Calculated properties

Within DFT-r2SCAN, Al7 N5 O3 (R3m, No. 160) is found to have a volume per atom of 9.9 Å³ per atom.
Co2 Ga3 Mn5 V2 (I-4m2, No. 119) was studied in DFT-r2SCAN, where its volume per atom equals 12.9 Å³ per atom.
Within PBE0, Mg2Ti3O8 (P1) is found to have a volume per atom of 10.3 Å³ per atom.
Within DFT-r2SCAN, Ba2 Bi1 Ga1 O6 (Fm-3m, No. 225) is found to have a volume per atom of 13.9 Å³ per atom.
Within DFT-r2SCAN, B8 Mn1 Ti3 (P6/mmm, No. 191) is found to have a volume per atom of 8.3 Å³ per atom.
Within DFT-r2SCAN, Al1 Fe2 (P-3m1, No. 164) is found to have a volume per atom of 12.3 Å³ per atom.
Be5 Sb2 Si1 Te4 (P-4m2, No. 115) was studied in r2SCAN+rVV10, where its volume per atom equals 23.1 Å³ per atom.
Ba2 O1 S1 (R-3m, No. 166) was studied in r2SCAN+rVV10, where its volume per atom equals 26.2 Å³ per atom.